Simulation summary

Compound & Space group & System & experiment & Theory & Remark & Result \\
\hline
chalcopyrite ZnGeAs$_{2}$ & - & - & band gap 1.15 eV (chalcopyrite, 300 K) & AM05 & - & computed band gap E$_{g}$ 0.4 eV \\
ZrHfO4 & P2/c & (001) surface, 10.6 Å film & - & RPBE & - & IP 5.5 eV \\
MgPbO$_{2}$ & No. 99 & nanosheet, 1L nanosheet & - & LDA & - & formation enthalpy -1.8 eV per atom \\
Mg$_{5}$HgSTe$_{3}$Se$_{2}$ & No. 8 & - & - & PBEsol & - & average distance between Te and its 4 nearest neighbours 2.774 Å; average distance between Se and its 4 nearest neighbours 2.607 Å \\
HgZnTe$_{2}$ & No. 160 & - & - & HSEsol & - & computed band gap E$_{g}$ 0.7 eV \\
CrO$_{2}$ & - & film with its surfaces parallel to the (100) planes, ~9 Å thick, outermost O replaced by S & - & PBEsol & - & magnetic moment per atom 0.7 μ_B/atom \\
LiInTe2 & P3m1 & (11-20) surface, 9.0 Å film & - & PBEsol & - & avg. NN distance r$_{NN}$ 2.700 Å; slab thickness between the outermost nuclei 7.822 Å; shortest interatomic distance 2.617 Å \\
Ti3Cu2Al & Pmmn & - & - & PET-OMat-S (machine-learned potential) & without LO-TO splitting & ω$_{max}$(Γ) 299 cm^-1 \\